With DFT-PBEsol, we obtain for 2H delafossite copper(I) gallium oxide a volumetric mass density of 6.271 g/cm3, a mean distance to the closest neighbouring atom of 1.882 angstrom, a cell parameter a of 2.974 angstrom, a lattice parameter c of 11.43 angstrom and a mean bond length at the Ga site for 6-fold coordination of 1.993 angstrom. When CuGaO2 (R-3m) is measured, the density is 6.034 g/cm³ (X-ray).
Calculations on a freestanding sheet of WS2 (tungsten(IV) sulfide) with optB88-vdW yield an enthalpy of formation of -0.96 eV per atom.
With PET-MAD-S 1.6 (machine-learned potential), we obtain for InAlPSb (space group Pmm2) an enthalpy of formation of -0.32 eV per atom.
With DFT-r2SCAN, we obtain for Al2AsP (space group No. 160) ((1,1) superlattice) a G_VRH of 48.35 GPa, a Young's modulus (Voigt–Reuss–Hill average) of 121.6 GPa, a ν (Hill average) of 0.257, a Vickers hardness (empirical model) of 7.301 GPa, a longitudinal wave speed cL in a polycrystal of 6.943 km s⁻¹ and a polycrystalline transverse sound velocity of 3.970 km s⁻¹.
Calculations on HfZrCr2C2N2 (space group P3m1) (1 + 1 superlattice) with DFT-PBEsol (remark: not the ground state) yield a volumetric mass density of 8.328 g/cm3, a mean distance to the closest neighbouring atom of 2.137 angstrom, a cell parameter a of 3.023 angstrom, a lattice parameter c of 10.72 angstrom, a mean bond length at the Zr site for 6-fold coordination of 2.305 angstrom and a mean bond length at the Hf site for 6-fold coordination of 2.262 angstrom.
Calculations on HgZnMn6CN (space group No. 123) ((2,2) superlattice) with DFT-PBE (remark: doubtful) yield a maximum atom-resolved spin moment of 3.013 Bohr magnetons.
With DFT-PBEsol, we obtain for InAlGaN2Sb (space group Cm) (2 + 2 superlattice) an atomic volume of 16.7 A^3/atom.
Calculations on a freestanding sheet of Y2Te2Se (2L, θ = 180°, Te atop Te) with DFT-HSE06 yield an IP of 6.23 eV.
Calculations on RbCl (space group Pm-3m) with DFT (LDA) yield a bulk modulus B of 27 GPa. Experiment gives it a bulk modulus of 18.2 GPa (CsCl structure, high-pressure phase, equation-of-state fit extrapolated to zero pressure, high-pressure X-ray diffraction).
Calculations on InAlNSb (space group P3m1) with DFT-PBEsol yield an enthalpy of formation of -0.01 eV per atom.
With DFT-r2SCAN, we obtain for ZrHfGeSiO8 (space group No. 3) ((2,2) superlattice) an enthalpy of formation of -3.15 eV per atom.
With r²SCAN+rVV10, we obtain for cubic strontium titanium trioxide (space group No. 221) a calculated energy gap of 2.18 eV. In experiments on it, the band gap is 3.2 eV (bulk).
Calculations on Mg3Zn3SSe5 (space group Cm) (2 + 2 superlattice) with DFT-r2SCAN yield an electron effective mass of 0.18 m_e.
With GFN1-xTB (tight binding), we obtain for MoWSe2S2 (space group No. 187) ((4,4) superlattice) a bulk modulus B of 55 GPa.
With DFT-PBEsol, we obtain for ZnCd3S2Se2 (space group No. 6) an atomic volume of 24.8 A^3/atom.
With LAK, we obtain for Pb4Zn (space group No. 68) (remark: doubtful) a mean density of states in a window of roughly ±0.4 eV centred on EF of 0.411 states/eV per atom.
Calculations on a freestanding sheet of CaCl2 (calcium dichloride) (parallel-stacked bilayer, Cl on top of Cl) with PBE+D3(BJ) yield an IP of 8.07 eV.
Calculations on TiZrN2 (space group No. 123) ((3,3) superlattice) with MACE-MPA-0 (machine-learned potential) yield an atomic volume of 11.1 A^3/atom.
With rev-vdW-DF2, we obtain for a freestanding sheet of PbSe (lead monoselenide) an enthalpy of formation of -0.21 eV per atom.
Calculations on WNbS2Se2 (space group No. 6) ((1,1) superlattice) with PBE+D3(BJ) yield an enthalpy of formation of -0.87 eV per atom.
Calculations on SnGeTeSe (space group No. 6) with rev-vdW-DF2 yield a harmonic mean of the directional hole effective masses of 0.255 m_e.
Calculations on a freestanding sheet of SnS2 (stannic sulfide) (2L, θ = 180°, S atop S) with HSEsol yield a calculated energy gap of 2.22 eV.
With PET-OMat-S (machine-learned potential), we obtain for Pb2Mn3V3 (space group No. 187) an atomic volume of 15.1 A^3/atom.
With HSE06@PBE, we obtain for a sheet of BiSbSTe2 (two layers, parallel, Te over Sb) a calculated Eg^dir of 0.974 eV.